DFT results

PET-OMat-S (machine-learned potential) run on FeRh3Al2 (P4/mmm), Ni substituting for Fe, 1 in 4 finished: ΔE_sub = 0.2 eV
MACE-MPA-0 (machine-learned potential) run on cubic Li₂PtAl (F-43m), neutral antisite lithium on the platinum sublattice, 64-atom simulation cell, with respect to the elemental phases finished: E_form = 2.6 eV
PBEsol run on Heusler FeCo2Ge (Fm-3m), Si substituting for Ge, 1 in 8 finished: unit-cell parameter a = 5.638 Å, average distance from the impurity site to the 8 nearest atoms = 2.407 Å, ΔV/V (per-atom volumes) = -0.669 %
r2SCAN run on Cu3Au-type MnPt₃, magnesium substituting for platinum, on 1 of 24 sublattice sites (remark: doubtful: it includes the strain energy of another functional's geometry) finished: ΔE_sub = -1.0 eV
TM run on SrScCuSeTe2 (Cmcm), (110) surface, 11.9 Å film finished: electron affinity = 3.8 eV
BEEF-vdW run on MoIr2Co (Amm2), neutral Ir vacancy (site 2 of 3), 32-atom cell finished: DOS near EF (about ±0.4 eV) = 0.779 states/eV per atom, spin polarization ratio near the Fermi energy = 1.96 %, maximum atom-resolved spin moment = 0.798 μ_B
r2SCAN+SOC run on tetragonal NbIr₈ (110) (I4/mmm), film thickness 11.6 Å finished: DOS near EF (about ±0.2 eV) = 1.032 states/eV per atom
r2SCAN run on rhombohedral Nb₈RuIr₃Co₁₂ (R-3m) finished: V/N = 13 Å³ per atom
HSE06 run on YZr2Zn (P4mm), (110) surface, 7.0 Å film finished: DOS near EF (about ±0.2 eV) = 0.952 states/eV per atom
MACE-MPA-0 (machine-learned potential) run on orthorhombic Ca₆Pt₅Au (Immm) finished: V/N = 22 Å³ per atom
HSEsol run on tetragonal Fe₅GaAl₂ (I4/mmm) (remark: doubtful: the cells may be in different spin or electronic states, so their differences needn't come from the stated change) finished: DOS near EF (about ±0.4 eV) = 0.369 states/eV per atom, spin polarization ratio near the Fermi energy = -37.02 %, maximum atom-resolved spin moment = 2.782 μ_B
r2SCAN run on tetragonal Ca₂Pd₄AgSb₃ (P-4m2), indium substituting for palladium (site 1 of 3), x_In = 25% finished: unit-cell parameter a = 4.317 Å, lattice constant c = 12.22 Å, average distance from the impurity site to the 4 nearest atoms = 2.851 Å, ΔV/V (per-atom volumes) = 4.119 %